Computed values

## ordered InSn0.5Ge0.5Br3 in P4mm, #99
r²SCAN+rVV10 shifted to the HSE06 gap results
n(E ⊥ c) at 589 nm: 2.95
real part of the refractive index for E ∥ c at 589 nm: 2.81

## SrNi2(AsO4)2·2H2O in C2/m, #12
r²SCAN+U shifted to the HSE06 gap results
index of refraction along b at a wavelength of 589 nm: 1.77
principal refractive index at 589 nm (27° from a): 1.78
principal index of refraction at λ = 589 nm with vibration direction 52° from c: 1.81

## BiPdCl6 in C2/m
r²SCAN+rVV10 shifted to the HSE06 gap results
principal index of refraction at λ = 589 nm with vibration direction 34° from c: 1.10
index of refraction along b at a wavelength of 589 nm: 0.95
principal refractive index at 589 nm (13° from a): 2.32

## RbCd(SCN)3 in P21/c
r²SCAN shifted to the HSE06 gap results
principal index of refraction at λ = 589 nm with vibration direction 8° from c: 1.80
index of refraction along b at a wavelength of 589 nm: 1.81
refractive index nearly perpendicular to (100) at a wavelength of 589 nm: 2.02

## InBiS in Pnma, #62
r²SCAN+rVV10 shifted to the HSE06 gap results
refractive index at 589 nm for light polarized along a: 4.24
index of refraction along b at a wavelength of 589 nm: 3.90
real part of the refractive index for E ∥ c at 589 nm: 4.03

## SrSbF7 in P-1, #2
r²SCAN shifted to the HSE06 gap results
principal index of refraction at λ = 589 nm with vibration direction 37° from c: 1.44
principal refractive index at 589 nm (27° from a): 1.45
refractive index for 589 nm light polarised at an angle of 55° to the b-axis: 1.46

## TiK2H2F8 in P2_1/c, #14
r²SCAN shifted to the HSE06 gap results
index of refraction along b at a wavelength of 589 nm: 1.43
principal index of refraction at λ = 589 nm with vibration direction 6° from c: 1.45
refractive index nearly perpendicular to (100) at a wavelength of 589 nm: 1.47

## CsHBrCl in Ima2, #46
r²SCAN+rVV10 shifted to the HSE06 gap results
refractive index at 589 nm for light polarized along a: 1.61
index of refraction along b at a wavelength of 589 nm: 1.71
real part of the refractive index for E ∥ c at 589 nm: 1.72

## CsSr2IO6 in R3
r²SCAN shifted to the HSE06 gap results
n(E ⊥ c) at 589 nm: 1.78
real part of the refractive index for E ∥ c at 589 nm: 1.76

## Li2CuF6 in Pnnm
r²SCAN shifted to the HSE06 gap results
refractive index at 589 nm for light polarized along a: 1.89
index of refraction along b at a wavelength of 589 nm: 2.10
real part of the refractive index for E ∥ c at 589 nm: 1.95

## RaPuP2O8 in C2/c, #15
r²SCAN shifted to the HSE06 gap results
refractive index nearly perpendicular to (100) at a wavelength of 589 nm: 1.83
index of refraction along b at a wavelength of 589 nm: 1.89
principal index of refraction at λ = 589 nm with vibration direction 5° from c: 1.89

## C10H8CdN6Se2 in P2_1/c, #14
r²SCAN+rVV10 shifted to the HSE06 gap results
principal index of refraction at λ = 589 nm with vibration direction 41° from c: 1.69
principal refractive index at 589 nm (38° from a): 1.92
index of refraction along b at a wavelength of 589 nm: 2.11